Simulation summary

1. La2CuGaS5 (Cmc21): HSE06 calculated smallest direct gap 1.97 eV, calculated band gap in the presence of spin-orbit coupling 1.90 eV
2. Ca2PuZrN4 (P2/m, no. 10): HSE06 calculated smallest direct gap 1.53 eV
3. Bi3O3(PO4) (C2/m): r2SCAN calculated smallest direct gap 2.98 eV, calculated band gap in the presence of spin-orbit coupling 2.31 eV
4. Rb2Te2 (Pbam, no. 55): HSE06 calculated smallest direct gap 1.74 eV, calculated band gap in the presence of spin-orbit coupling 1.59 eV, calculated minimum vertical band gap in the presence of SOC 1.68 eV
5. MgIn2F8 (C2/m): HSE06 calculated smallest direct gap 6.44 eV, calculated band gap in the presence of spin-orbit coupling 6.42 eV
6. ZnBeSi2N4 (I-4, no. 82): GW (G₀W₀@r2SCAN) calculated smallest direct gap 5.66 eV, QP renormalization factor Z_VBM 0.80, QP weight at the CBM 0.84, calculated band gap in the presence of spin-orbit coupling 5.47 eV, calculated minimum vertical band gap in the presence of SOC 5.66 eV
7. RbNaZrS3 (C2/c, no. 15): HSE06 calculated smallest direct gap 2.97 eV, calculated band gap in the presence of spin-orbit coupling 2.89 eV
8. C14H8N2O8 (P-1, no. 2): r2SCAN+rVV10 calculated smallest direct gap 2.61 eV
9. K2VP2S7 (C2/m): HSE06 calculated smallest direct gap 2.12 eV
10. Rb2LiFeH6 (P-3m1): HSE06 calculated smallest direct gap 3.52 eV
11. Cm5Tc2O12 (C2/m, no. 12): HSE06 calculated smallest direct gap 1.21 eV
12. BaMgH3F (Cmcm, no. 63): r2SCAN calculated smallest direct gap 2.70 eV
13. YbMnF6 (P-1, no. 2): HSE06 calculated smallest direct gap 3.46 eV
14. Zn2NiV3O8 (C2, no. 5): HSE06 calculated smallest direct gap 1.89 eV
15. Ni2ZrSnO6 (R3, no. 146): HSE06 calculated smallest direct gap 4.74 eV, calculated band gap in the presence of spin-orbit coupling 4.65 eV
16. C8H4B2S6 (P21/c, no. 14): r2SCAN+rVV10 calculated smallest direct gap 2.45 eV
17. Li3CoH6 (C2/m, no. 12): HSE06 calculated smallest direct gap 4.96 eV, calculated band gap in the presence of spin-orbit coupling 4.48 eV
18. NaBa4Al2B8O18Cl3 (P42nm, no. 102): r2SCAN calculated smallest direct gap 5.29 eV
19. La2N2Te (C2/c): HSE06 calculated smallest direct gap 1.38 eV, calculated band gap in the presence of spin-orbit coupling 1.27 eV, calculated minimum vertical band gap in the presence of SOC 1.37 eV
20. NdSmGeBr2 (P3m1, no. 156): HSE06 (remark: 4f levels left out) calculated smallest direct gap 0.75 eV
21. Bi3Te4O10Cl5 (C2/m, no. 12): HSE06 calculated smallest direct gap 3.66 eV, calculated band gap in the presence of spin-orbit coupling 3.31 eV, calculated minimum vertical band gap in the presence of SOC 3.46 eV
22. PaTeI2 (Cm, no. 8): HSE06 calculated smallest direct gap 0.53 eV
23. CuNi2AsO6 (R3, no. 146): r2SCAN+U calculated smallest direct gap 0.51 eV
24. SrPdWO6 (P312): HSE06 calculated smallest direct gap 3.29 eV, calculated band gap in the presence of spin-orbit coupling 3.11 eV, calculated minimum vertical band gap in the presence of SOC 3.20 eV
25. rhombohedral K2LiAlF6: HSE06 calculated smallest direct gap 9.92 eV, calculated band gap in the presence of spin-orbit coupling 9.92 eV
26. strontium tungstate (SrWO4) (Cmc21, no. 36): HSE06 calculated smallest direct gap 4.05 eV, calculated band gap in the presence of spin-orbit coupling 3.69 eV, calculated minimum vertical band gap in the presence of SOC 3.98 eV
27. FeH2Cl2 (Cccm, no. 66): HSE06 calculated smallest direct gap 3.63 eV
28. Rb2KInF6 (Fm-3m): r2SCAN calculated smallest direct gap 6.45 eV
29. Ba3HfRu2O9 (P63/mmc): HSE06 calculated smallest direct gap 1.12 eV
30. LiBa4Mo2N7 (P2/c, no. 13): HSE06 calculated smallest direct gap 2.89 eV, calculated band gap in the presence of spin-orbit coupling 2.84 eV
31. CuGaI4 (I-4, no. 82): HSE06 calculated smallest direct gap 2.92 eV, calculated band gap in the presence of spin-orbit coupling 2.50 eV, calculated minimum vertical band gap in the presence of SOC 2.63 eV
32. Mg2UTeO8 (Cmmm, no. 65): HSE06 calculated smallest direct gap 3.42 eV, calculated band gap in the presence of spin-orbit coupling 3.11 eV, calculated minimum vertical band gap in the presence of SOC 3.23 eV